Calculated properties

## MoCo₃ (space group Pmmn), (100) facet, t_film = 8.0 Å
optB88-vdW results
magnetic moment: 0.45 μB per atom

## KNaLaNbO₅ (space group P4/nmm), (100) facet, t_film = 8.6 Å
HSE12s results
EA: 1.03 eV

## manganese(II) pyroarsenate (Mn₂As₂O₇) (space group C2/m), (110) facet, t_film = 5.2 Å
HSE06 results
remark: not the ground state
magnetic moment: 0.91 μB per atom

## lithium hexafluorophosphate (LiPF₆) (space group Fm-3m), (001) facet, t_film = 14.6 Å
HSE06 results
calculated smallest direct gap: 10.11 eV

## Ti5Ge3N (space group P63/mcm), neutral Ti vacancy (8-fold site), 36-atom cell, from the pure elements
PET-OMat-S (machine-learned potential) results
E_form: 1.95 eV

## Fr₂HgF₂Cl₂ (space group I4/mmm), (100) facet, t_film = 9.9 Å
HSE06 results
valence band maximum below the vacuum level: 6.43 eV

## Zr₅NbCN₅ (space group P4/mmm), neutral missing zirconium atom (VZr) (next to 1 C and 5 N), relative to the pure elements, supercell of 48 atoms
SevenNet-0 (machine-learned potential) results
E_form: 3.83 eV

## Ca₂PdCuP₂ (space group P-6m2), neutral missing calcium atom (VCa), relative to the pure elements, supercell of 24 atoms
OFR2 results
remark: doubtful: it includes the strain energy of another functional's geometry
E_form: 4.14 eV

## Al₃BN₂P₂ (space group P3m1), neutral missing nitrogen atom (VN) (next to 1 B), supercell of 32 atoms
vdW-DF-cx results
N(E) within ~0.4 eV of E_F: 0.146 states/eV per atom

## Pd3Ag2Sn (space group P2/m)
PBEsol results
N(E) within ~0.4 eV of E_F: 0.331 states/eV per atom

## NbPdSi (space group Pnma), cobalt at the palladium position (CoPd), site fraction 1/8
vdW-DF2 results
N(E) within ~0.4 eV of E_F: 0.582 states/eV per atom

## V₃W₂Al (space group P4/mmm), neutral tungsten on the aluminum site (W_Al), supercell of 24 atoms
optB86b-vdW results
N(E) within ~0.4 eV of E_F: 0.855 states/eV per atom

## Ni₂As (space group Fm-3m), (111) facet, t_film = 6.2 Å
PBEsol results
N(E) within ~0.2 eV of E_F: 0.707 states/eV per atom

## MgRhGa (space group P31m), neutral missing rhodium atom (VRh) (next to 6 Ga and 3 Mg), relative to the pure elements, supercell of 27 atoms
HSE06 results
remark: doubtful: it includes the strain energy of another functional's geometry
E_form: 1.73 eV

## ordered Cs₀.₅Li₀.₅CuBr₂ (space group I222)
r2SCAN+D4+SOC results
remark: doubtful: it includes the strain energy of another functional's geometry
ΔH_f: -1.21 eV atom⁻¹

## Sc5Sn2Sb (space group I4/mcm)
v2-sregTM results
N(E) within ~0.4 eV of E_F: 1.132 states/eV per atom

## hexalithium uranate (Li₆UO₆) (space group R-3m), (10-11) facet, t_film = 15.5 Å
PBEsol+SOC results
remark: doubtful: it includes the strain energy of another functional's geometry
surface formation energy: 0.48 J/m2

## CsRbHgF₆ (space group P3m1), neutral rubidium self-interstitial (Rbᵢ), relative to the pure elements, supercell of 27 atoms
HSE06 results
remark: doubtful: it includes the strain energy of another functional's geometry
E_form: -3.48 eV

## Ti₂Al₃Pt₃ (space group Pmmn)
PBEsol results
ΔH_f: -0.75 eV atom⁻¹

## Hf₃RuZn₂, (110) surface slab, thickness of about 9 Å, with substitution of the outermost Ru by Co
HSE06 results
N(E) within ~0.2 eV of E_F: 0.509 states/eV per atom

## SnPtO4 (space group Cmmm), (100) surface, 6.5 Å film
PBEsol results
calculated smallest direct gap: 0.245 eV

## MoPt5Cu4 (space group P4/mmm), (101) surface, 10.9 Å film
HSE06 results
WF: 4.95 eV

## PtAu₃ (space group Pmm2), zinc at the platinum position (ZnPt), site fraction 1/8
r2SCAN results
N(E) within ~0.4 eV of E_F: 0.360 states/eV per atom

## Cs₂LaAgI₆, (10-10) surface slab, slab thickness of about 7 Å
HSE06 results
valence band maximum below the vacuum level: 5.68 eV

## calcite-type ferric borate (space group R-3c), manganese at the iron position (MnFe), site fraction 1/8
r2SCAN results
substitution energy E_sub: -0.92 eV

## SrLa2Cu3Ag3 (space group P-62m)
rMS-RPBEl results
remark: doubtful: it includes the strain energy of another functional's geometry
mixing enthalpy with respect to P6/mmm SrLa₂Cu₆ and P6/mmm SrLa₂Ag₆: 18.08 meV atom⁻¹

## Ca₂VMnO₇ (space group Cm), neutral missing oxygen atom (Va_O) (site 3 of 5), relative to the pure elements, supercell of 33 atoms
r2SCAN results
E_form: 2.27 eV

## MgLaAgIn (space group F-43m)
PET-MAD-S 1.6 (machine-learned potential) results
V/N: 24.9 Å³ per atom

## MgCu2In (space group P63/mmc)
r2SCAN results
ΔH_f: -0.10 eV atom⁻¹

## K2NiF4-type C2S (space group I4/mmm), hafnium at the calcium position (HfCa), site fraction 1/10
HSE06 results
calculated max. energy gap near E_F: 4.579 eV
calculated energy of the lowest unoccupied state relative to the highest occupied state: 1.540 eV

## Ag3AsO4 (space group P-1)
PBEsol results
a-axis length: 4.967 Å
lattice constant b: 5.576 Å
c: 9.583 Å

## Ca₂BiO₄ (space group I4₁/amd), molybdenum at the bismuth position (MoBi), site fraction 1/4
r2SCAN results
substitution energy E_sub: -5.37 eV